Relaxed structures from a DFT study of the gas-phase ligand exchange ReF6 + Al(CH3)2Cl → ReClF5 + Al(CH3)2F

They can include metastable forms and fragments. Learned potentials proposed many of the starting structures.

The products' complex (1 Al, 2 C, 1 Cl, 6 F, 6 H and 1 Re atoms, doublet), relaxed in ωB97X-D3(BJ):
17
pbc="F F F"
Re -1.686 0.694 -1.219
F -1.501 -0.217 -2.786
F -2.458 1.997 -0.205
F -0.665 0.847 0.585
F -0.05 -0.579 -1.076
F -0.471 1.949 -1.845
F -3.087 1.322 -2.276
Al 0.761 -0.304 0.544
C 2.397 0.696 0.292
H 2.743 1.153 1.234
H 3.215 0.05 -0.069
H 2.267 1.508 -0.443
C 0.417 -1.813 1.707
H -0.623 -2.169 1.63
H 1.077 -2.665 1.466
H 0.603 -1.558 2.764
Cl -2.938 -0.912 -0.305

The reactants' complex (1 Al, 2 C, 1 Cl, 6 F, 6 H and 1 Re atoms, doublet), relaxed in ωB97X-D3(BJ):
17
pbc="F F F"
Re -1.095 1.872 1.146
F -0.742 3.398 0.184
F -2.103 2.835 2.327
F -2.526 1.548 0.097
F -0.062 0.885 -0.111
F -1.493 0.339 2.061
F 0.401 2.173 2.087
Al 0.855 -1.017 -0.224
C -0.79 -2.036 -0.435
H -1.47 -1.92 0.425
H -0.567 -3.115 -0.519
H -1.338 -1.751 -1.349
C 2.122 -0.628 -1.644
H 2.768 0.23 -1.391
H 1.62 -0.407 -2.601
H 2.789 -1.49 -1.818
Cl 1.63 -0.914 1.768

An intermediate (1 Al, 2 C, 1 Cl, 6 F, 6 H and 1 Re atoms, doublet), relaxed in ωB97X-D3(BJ):
17
pbc="F F F"
Re -0.924 -1.464 1.54
F -0.591 0.408 0.71
F -1.827 -0.184 2.483
F -2.365 -1.596 0.397
F -0.453 -3.211 1.281
F -1.793 -2.421 2.887
F 0.558 -1.144 2.59
Al 0.466 0.646 -0.756
C 2.139 1.452 -0.215
H 2.932 1.269 -0.96
H 2.492 1.047 0.748
H 2.048 2.545 -0.105
C -0.645 1.013 -2.297
H -0.112 0.794 -3.238
H -0.946 2.073 -2.338
H -1.565 0.405 -2.288
Cl 0.587 -1.632 -0.44
